tetragonal Al$_{3}$Ta (No. 139), D0₂₂, compression along [110] with every stress except the axial one relaxed by PBEsol (remark: past the first instability in r2SCAN) → true compressive stress (at 14% compressive strain) 81.7 GPa, true compressive stress (at 16% compressive strain) 102.3 GPa, true compressive stress (at 18% compressive strain) 126.5 GPa, true compressive stress (at 20% compressive strain) 154.4 GPa, true compressive stress (at 22% compressive strain) 186.8 GPa, true compressive stress (at 24% compressive strain) 223.3 GPa